zinc-blende SiC, Bi incorporated on the Si sublattice, defect charge +1, carrier-phonon scattering not included by HSE06 (partly with r²SCAN force constants) + T-matrix and Boltzmann transport (remark: the same calculation in r2SCAN missed its lab check on dopants that give free carriers; the defect's scattering is probably a little low; from a small supercell, whose images affect the defect strongly) -> lattice contribution to the thermal conductivity at room temperature with 1 × 10¹⁷ defects per cm³ 534 W/m-K, phonon thermal conductivity at room temperature and a defect density of 1 × 10¹⁸ cm⁻³ 497 W/m-K, κ_L at room temperature with 1 × 10¹⁹ defects/cm³ 381 W/m-K, κ_latt(300 K) at a defect concentration of 1×10²⁰ cm⁻³ 174 W/m-K